{"formula": "Al2O3 (amorphous, 7.2 surface OH per nm²)", "case": "surface Al atom (bonded to 4 O, and to N of the adsorbate; 1.8 Å below the adsorbate-free surface's top heavy atom) beside intact adsorbed Zr(NMe2)4, at a coverage of 0.45/nm²", "xc": "PBEsol ΔSCF on r2SCAN+rVV10 geometries", "remark": "its lab check passed, but had no case like this; one small patch, and a learned potential made the glass; the surface is metastable, as it has a lower form; at best metastable, as a reacted form is lower", "Al 2p3/2 BE shift from the substrate signal [eV]": 0.17}
{"formula": "clean AlN(10-10)", "case": "surface Al atom (bonded to 3 N, and to C of the adsorbate; level with the adsorbate-free surface's top heavy atom; one of 2 alike) beside adsorbed Pt(MeCp)Me3 (with a ligand detached from its metal), at a coverage of 1.08/nm²", "xc": "r2SCAN ΔSCF on r2SCAN+rVV10 geometries", "remark": "its lab check passed, but had no case like this; partly dissociated, with a bond stretched by over 18%", "Al 2p3/2 BE shift from the substrate signal [eV]": 0.00, "Al 2p3/2 core-level shift excluding final-state screening, relative to the same line of the substrate [eV]": 0.13, "final-state contribution to the Al 2p3/2 core-level shift relative to the substrate peak [eV]": -0.13}